Relaxed structures from a DFT study of Rh(CO)4 adsorbed on Rh(111) precovered with 6.0 CO per nm²

They can include metastable forms and reference structures, such as a clean host or a free molecule. Learned potentials proposed many of the starting structures, and made any amorphous part.

A slab (C10O10Rh65), relaxed in rev-vdW-DF2 with the first 32 atoms held:
85
Lattice="10.7803 0 0 -5.3901 9.336 0 0 0 25" pbc="T T F"
Rh 0 1.556 6
Rh 2.695 1.556 6
Rh 5.39 1.556 6
Rh 8.085 1.556 6
Rh -1.347 3.89 6
Rh 1.347 3.89 6
Rh 4.043 3.89 6
Rh 6.738 3.89 6
Rh -2.695 6.224 6
Rh 0 6.224 6
Rh 2.695 6.224 6
Rh 5.39 6.224 6
Rh -4.043 8.558 6
Rh -1.348 8.558 6
Rh 1.348 8.558 6
Rh 4.043 8.558 6
Rh 1.347 0.778 8.2
Rh 4.043 0.778 8.2
Rh 6.738 0.778 8.2
Rh 9.433 0.778 8.2
Rh 0 3.112 8.2
Rh 2.695 3.112 8.2
Rh 5.39 3.112 8.2
Rh 8.085 3.112 8.2
Rh -1.347 5.446 8.2
Rh 1.347 5.446 8.2
Rh 4.043 5.446 8.2
Rh 6.738 5.446 8.2
Rh -2.695 7.78 8.2
Rh 0 7.78 8.2
Rh 2.695 7.78 8.2
Rh 5.39 7.78 8.2
Rh 6.724 2.343 10.349
Rh 2.687 0.004 10.368
Rh 5.387 0.014 10.352
Rh 8.085 0.007 10.364
Rh -1.351 2.345 10.377
Rh 1.341 2.335 10.353
Rh 4.031 2.336 10.419
Rh -0.013 4.66 10.368
Rh 2.697 4.66 10.375
Rh 5.384 4.67 10.367
Rh 8.08 4.665 10.366
Rh -1.349 7.009 10.369
Rh 1.336 7.006 10.367
Rh 4.031 7.013 10.36
Rh 6.734 7.005 10.371
Rh -5.383 9.327 10.382
Rh 6.74 3.879 12.504
Rh 1.297 8.574 12.509
Rh -0.045 1.559 12.612
Rh 8.079 1.593 12.588
Rh 1.331 3.935 12.558
Rh -2.699 6.214 12.586
Rh 5.383 6.228 12.582
Rh 2.685 6.258 12.601
Rh -1.333 8.589 12.571
Rh 2.662 1.575 12.672
Rh 5.423 1.567 12.681
Rh -1.4 3.945 12.696
Rh 4.054 3.921 12.669
Rh -0.019 6.278 12.662
Rh -4.026 8.536 12.688
Rh 3.998 8.59 12.717
C 1.277 2.425 13.935
C 2.79 0.009 14.035
C 6.699 6.848 14.004
C 9.441 0.826 14.078
C 3.318 7.351 14.165
C 5.765 1.442 14.5
C 4.084 4.121 14.508
C -1.703 4.108 14.651
C -0.057 6.582 14.658
Rh 0.235 4.658 14.949
O 1.192 2.591 15.142
O 9.343 0.942 15.249
O 6.696 6.767 15.185
O -2.535 9.327 15.214
O 3.273 7.279 15.335
O -0.129 7.562 15.311
O 8.196 3.959 15.415
O 5.948 1.379 15.633
O 4.095 4.22 15.655
C 0.17 4.863 16.851
O 0.112 5.022 17.982

A slab (C10O10Rh65), relaxed in rev-vdW-DF2 with the first 32 atoms held:
85
Lattice="10.7803 0 0 -5.3901 9.336 0 0 0 25" pbc="T T F"
Rh 0 1.556 6
Rh 2.695 1.556 6
Rh 5.39 1.556 6
Rh 8.085 1.556 6
Rh -1.347 3.89 6
Rh 1.347 3.89 6
Rh 4.043 3.89 6
Rh 6.738 3.89 6
Rh -2.695 6.224 6
Rh 0 6.224 6
Rh 2.695 6.224 6
Rh 5.39 6.224 6
Rh -4.043 8.558 6
Rh -1.348 8.558 6
Rh 1.348 8.558 6
Rh 4.043 8.558 6
Rh 1.347 0.778 8.2
Rh 4.043 0.778 8.2
Rh 6.738 0.778 8.2
Rh 9.433 0.778 8.2
Rh 0 3.112 8.2
Rh 2.695 3.112 8.2
Rh 5.39 3.112 8.2
Rh 8.085 3.112 8.2
Rh -1.347 5.446 8.2
Rh 1.347 5.446 8.2
Rh 4.043 5.446 8.2
Rh 6.738 5.446 8.2
Rh -2.695 7.78 8.2
Rh 0 7.78 8.2
Rh 2.695 7.78 8.2
Rh 5.39 7.78 8.2
Rh 6.725 2.343 10.349
Rh 2.688 0.003 10.368
Rh 5.388 0.014 10.352
Rh 8.086 0.007 10.364
Rh -1.351 2.345 10.378
Rh 1.342 2.335 10.353
Rh 4.032 2.336 10.419
Rh -0.012 4.659 10.368
Rh 2.698 4.66 10.375
Rh 5.385 4.67 10.367
Rh 8.081 4.665 10.366
Rh -1.348 7.009 10.369
Rh 1.337 7.006 10.367
Rh 4.032 7.013 10.36
Rh 6.734 7.005 10.371
Rh -5.383 9.327 10.382
Rh 6.742 3.879 12.505
Rh 1.299 8.574 12.508
Rh -0.044 1.559 12.612
Rh 8.082 1.593 12.589
Rh 1.333 3.934 12.556
Rh -2.697 6.214 12.586
Rh 5.384 6.228 12.583
Rh 2.687 6.258 12.602
Rh -1.331 8.589 12.571
Rh 2.664 1.574 12.672
Rh 5.425 1.567 12.681
Rh -1.398 3.946 12.701
Rh 4.056 3.92 12.669
Rh -0.018 6.279 12.659
Rh -4.025 8.536 12.688
Rh 4 8.589 12.716
C 1.277 2.424 13.934
C 2.795 0.01 14.035
C 6.703 6.848 14.004
C 9.437 0.827 14.078
C 3.337 7.343 14.164
C 5.774 1.443 14.498
C 4.088 4.114 14.509
C -1.69 4.112 14.658
C -0.044 6.587 14.656
Rh 0.252 4.665 14.946
O 1.194 2.591 15.141
O 9.342 0.94 15.249
O 6.701 6.768 15.185
O -2.53 9.328 15.214
O 3.299 7.268 15.334
O -0.114 7.568 15.307
O 8.216 3.964 15.429
O 5.961 1.38 15.631
O 4.101 4.209 15.656
C 0.217 4.877 16.849
O 0.192 5.042 17.98

A slab (C10O10Rh65), relaxed in rev-vdW-DF2 with the first 32 atoms held:
85
Lattice="10.7803 0 0 -5.3901 9.336 0 0 0 25" pbc="T T F"
Rh 0 1.556 6
Rh 2.695 1.556 6
Rh 5.39 1.556 6
Rh 8.085 1.556 6
Rh -1.347 3.89 6
Rh 1.347 3.89 6
Rh 4.043 3.89 6
Rh 6.738 3.89 6
Rh -2.695 6.224 6
Rh 0 6.224 6
Rh 2.695 6.224 6
Rh 5.39 6.224 6
Rh -4.043 8.558 6
Rh -1.348 8.558 6
Rh 1.348 8.558 6
Rh 4.043 8.558 6
Rh 1.347 0.778 8.2
Rh 4.043 0.778 8.2
Rh 6.738 0.778 8.2
Rh 9.433 0.778 8.2
Rh 0 3.112 8.2
Rh 2.695 3.112 8.2
Rh 5.39 3.112 8.2
Rh 8.085 3.112 8.2
Rh -1.347 5.446 8.2
Rh 1.347 5.446 8.2
Rh 4.043 5.446 8.2
Rh 6.738 5.446 8.2
Rh -2.695 7.78 8.2
Rh 0 7.78 8.2
Rh 2.695 7.78 8.2
Rh 5.39 7.78 8.2
Rh 2.688 0.001 10.365
Rh 5.389 0.01 10.351
Rh 8.084 0.002 10.362
Rh -1.353 2.348 10.379
Rh 1.344 2.334 10.353
Rh 4.04 2.329 10.412
Rh 6.724 2.349 10.358
Rh -0.014 4.657 10.367
Rh 2.705 4.656 10.376
Rh 5.383 4.677 10.384
Rh 8.079 4.664 10.371
Rh -1.352 7.003 10.377
Rh 1.336 7.003 10.368
Rh 4.033 7.003 10.364
Rh 6.735 7.001 10.367
Rh -5.382 9.333 10.361
Rh 6.743 3.876 12.519
Rh 1.304 8.563 12.505
Rh -0.042 1.56 12.614
Rh 8.086 1.575 12.59
Rh 1.335 3.925 12.553
Rh -2.724 6.218 12.604
Rh 2.677 6.245 12.586
Rh -4.026 8.558 12.587
Rh -1.339 8.574 12.572
Rh 2.671 1.57 12.685
Rh 5.428 1.553 12.685
Rh -1.391 3.936 12.71
Rh 4.051 3.893 12.674
Rh 5.376 6.247 12.707
Rh -0.012 6.27 12.653
Rh 4.021 8.587 12.657
C 1.274 2.412 13.937
C -2.674 9.264 14.001
C 9.403 0.768 14.068
C 3.909 7.089 14.057
C 6.774 6.311 14.155
C 5.797 1.372 14.495
C 4.085 3.936 14.522
C -1.623 4.023 14.675
C -0.034 6.585 14.65
Rh 0.301 4.668 14.941
O 1.194 2.582 15.145
O 9.332 0.842 15.243
O 3.789 7.023 15.231
O -2.678 9.202 15.182
O 6.843 6.359 15.324
O -0.132 7.565 15.3
O 8.334 3.785 15.477
O 5.995 1.275 15.624
O 4.104 3.953 15.672
C 0.268 4.89 16.844
O 0.242 5.059 17.974

A slab (C10O10Rh65), relaxed in rev-vdW-DF2 with the first 32 atoms held:
85
Lattice="10.7803 0 0 -5.3901 9.336 0 0 0 25" pbc="T T F"
Rh 0 1.556 6
Rh 2.695 1.556 6
Rh 5.39 1.556 6
Rh 8.085 1.556 6
Rh -1.347 3.89 6
Rh 1.347 3.89 6
Rh 4.043 3.89 6
Rh 6.738 3.89 6
Rh -2.695 6.224 6
Rh 0 6.224 6
Rh 2.695 6.224 6
Rh 5.39 6.224 6
Rh -4.043 8.558 6
Rh -1.348 8.558 6
Rh 1.348 8.558 6
Rh 4.043 8.558 6
Rh 1.347 0.778 8.2
Rh 4.043 0.778 8.2
Rh 6.738 0.778 8.2
Rh 9.433 0.778 8.2
Rh 0 3.112 8.2
Rh 2.695 3.112 8.2
Rh 5.39 3.112 8.2
Rh 8.085 3.112 8.2
Rh -1.347 5.446 8.2
Rh 1.347 5.446 8.2
Rh 4.043 5.446 8.2
Rh 6.738 5.446 8.2
Rh -2.695 7.78 8.2
Rh 0 7.78 8.2
Rh 2.695 7.78 8.2
Rh 5.39 7.78 8.2
Rh 2.68 0.006 10.381
Rh 5.387 0.011 10.36
Rh 8.088 0.005 10.37
Rh 1.334 2.333 10.356
Rh 4.037 2.337 10.379
Rh 6.731 2.334 10.375
Rh 9.426 2.338 10.394
Rh -0.02 4.65 10.367
Rh 2.695 4.663 10.351
Rh 5.386 4.67 10.374
Rh 8.083 4.66 10.368
Rh -1.349 7.005 10.365
Rh 1.34 7.01 10.358
Rh 4.03 7.008 10.368
Rh 6.736 7.001 10.358
Rh 5.392 9.331 10.385
Rh 1.344 3.932 12.546
Rh -2.694 6.24 12.501
Rh 1.301 8.548 12.507
Rh -1.359 8.557 12.531
Rh -0.034 1.554 12.613
Rh 4.016 3.928 12.571
Rh 6.73 3.908 12.602
Rh 2.663 6.245 12.599
Rh 5.396 6.235 12.598
Rh -0.024 6.27 12.635
Rh 2.688 1.57 12.677
Rh 8.047 1.571 12.692
Rh -1.399 3.947 12.712
Rh -4.029 8.509 12.681
Rh 4.009 8.567 12.722
Rh 5.372 1.53 12.753
C 1.319 2.423 13.938
C 5.358 4.696 13.962
C 9.592 0.787 14.128
C 3.967 1.299 14.212
C 6.758 1.511 14.237
C 3.268 7.351 14.161
C -3.96 8.233 14.511
C -0.207 6.596 14.615
C -1.608 4.122 14.684
Rh 0.328 4.738 14.924
O 1.229 2.639 15.135
O 5.318 4.675 15.146
O -0.543 7.556 15.22
O 9.609 0.828 15.303
O 3.199 7.277 15.33
O 3.905 1.192 15.375
O 6.784 1.467 15.404
O 8.344 4.008 15.507
O -3.916 8.073 15.649
C 0.348 4.964 16.83
O 0.347 5.14 17.959

A slab (C10O10Rh65), relaxed in rev-vdW-DF2 with the first 32 atoms held:
85
Lattice="10.7803 0 0 -5.3901 9.336 0 0 0 25" pbc="T T F"
Rh 0 1.556 6
Rh 2.695 1.556 6
Rh 5.39 1.556 6
Rh 8.085 1.556 6
Rh -1.347 3.89 6
Rh 1.347 3.89 6
Rh 4.043 3.89 6
Rh 6.738 3.89 6
Rh -2.695 6.224 6
Rh 0 6.224 6
Rh 2.695 6.224 6
Rh 5.39 6.224 6
Rh -4.043 8.558 6
Rh -1.348 8.558 6
Rh 1.348 8.558 6
Rh 4.043 8.558 6
Rh 1.347 0.778 8.2
Rh 4.043 0.778 8.2
Rh 6.738 0.778 8.2
Rh 9.433 0.778 8.2
Rh 0 3.112 8.2
Rh 2.695 3.112 8.2
Rh 5.39 3.112 8.2
Rh 8.085 3.112 8.2
Rh -1.347 5.446 8.2
Rh 1.347 5.446 8.2
Rh 4.043 5.446 8.2
Rh 6.738 5.446 8.2
Rh -2.695 7.78 8.2
Rh 0 7.78 8.2
Rh 2.695 7.78 8.2
Rh 5.39 7.78 8.2
Rh 2.685 0.01 10.385
Rh 5.387 0.005 10.361
Rh 8.089 0.005 10.374
Rh -1.346 2.337 10.385
Rh 1.338 2.336 10.36
Rh 4.031 2.338 10.373
Rh 6.73 2.329 10.369
Rh -0.018 4.652 10.368
Rh 2.693 4.666 10.357
Rh 5.384 4.671 10.371
Rh 8.084 4.662 10.363
Rh -1.345 7.007 10.364
Rh 1.345 7.002 10.355
Rh 4.028 7.01 10.369
Rh 6.735 7.003 10.359
Rh -5.384 9.33 10.388
Rh -2.694 6.234 12.497
Rh -1.372 8.548 12.524
Rh -0.03 1.556 12.627
Rh 8.041 1.588 12.631
Rh 1.34 3.939 12.551
Rh 4.026 3.925 12.579
Rh 6.735 3.906 12.589
Rh 5.398 6.234 12.603
Rh -0.023 6.272 12.622
Rh 2.665 6.252 12.592
Rh 1.302 8.573 12.575
Rh 5.359 1.544 12.716
Rh 2.687 1.578 12.706
Rh -1.409 3.928 12.708
Rh -4.017 8.51 12.687
Rh 4.026 8.566 12.733
C 1.307 2.442 13.95
C 5.387 4.685 13.964
C 6.725 0.781 14.064
C 9.752 0.677 14.158
C 4.018 1.591 14.228
C 3.337 7.311 14.163
C -3.889 8.229 14.512
C -0.32 6.58 14.593
C -1.63 3.994 14.68
Rh 0.267 4.744 14.925
O 1.211 2.666 15.145
O 5.368 4.673 15.148
O 6.8 0.651 15.233
O -0.732 7.53 15.172
O 9.701 0.763 15.326
O 3.296 7.202 15.331
O 4.003 1.605 15.396
O 8.352 3.74 15.501
O -3.82 8.069 15.649
C 0.264 4.982 16.827
O 0.247 5.165 17.955

A slab (C6O6Rh64), relaxed in rev-vdW-DF2 with the first 32 atoms held:
76
Lattice="10.7803 0 0 -5.3901 9.336 0 0 0 25" pbc="T T F"
Rh 0 1.556 6
Rh 2.695 1.556 6
Rh 5.39 1.556 6
Rh 8.085 1.556 6
Rh -1.347 3.89 6
Rh 1.347 3.89 6
Rh 4.043 3.89 6
Rh 6.738 3.89 6
Rh -2.695 6.224 6
Rh 0 6.224 6
Rh 2.695 6.224 6
Rh 5.39 6.224 6
Rh -4.043 8.558 6
Rh -1.348 8.558 6
Rh 1.348 8.558 6
Rh 4.043 8.558 6
Rh 1.347 0.778 8.2
Rh 4.043 0.778 8.2
Rh 6.738 0.778 8.2
Rh 9.433 0.778 8.2
Rh 0 3.112 8.2
Rh 2.695 3.112 8.2
Rh 5.39 3.112 8.2
Rh 8.085 3.112 8.2
Rh -1.347 5.446 8.2
Rh 1.347 5.446 8.2
Rh 4.043 5.446 8.2
Rh 6.738 5.446 8.2
Rh -2.695 7.78 8.2
Rh 0 7.78 8.2
Rh 2.695 7.78 8.2
Rh 5.39 7.78 8.2
Rh 2.684 0.003 10.369
Rh 5.386 0.01 10.372
Rh 8.088 0.004 10.372
Rh 1.342 2.339 10.358
Rh 4.033 2.339 10.373
Rh 6.728 2.338 10.369
Rh 9.429 2.327 10.368
Rh 0.004 4.661 10.361
Rh 2.704 4.663 10.367
Rh 5.389 4.67 10.375
Rh 8.07 4.668 10.351
Rh -1.356 7.01 10.356
Rh 1.351 7.007 10.357
Rh 4.034 7.006 10.361
Rh 6.724 7.013 10.376
Rh 5.384 9.335 10.368
Rh 1.338 3.932 12.516
Rh -2.662 6.221 12.51
Rh -0.025 6.224 12.521
Rh -1.365 8.514 12.515
Rh -0.013 1.555 12.588
Rh 2.659 1.563 12.579
Rh -1.363 3.913 12.589
Rh 6.746 3.928 12.583
Rh 2.63 6.228 12.606
Rh 5.388 6.232 12.598
Rh 4.035 8.529 12.601
Rh 1.304 8.569 12.602
Rh 5.369 1.536 12.677
Rh 8.054 1.564 12.659
Rh 4.015 3.892 12.684
Rh -4.039 8.562 12.681
C 3.949 2.217 14.044
C -1.336 2.353 13.998
C 5.507 4.759 14.005
C 6.692 0.791 14.088
C 3.312 7.399 14.1
C -4.089 8.663 14.528
O 3.833 2.202 15.219
O -1.243 2.409 15.175
O 5.553 4.781 15.186
O 6.716 0.677 15.26
O 3.323 7.391 15.273
O -4.121 8.716 15.676
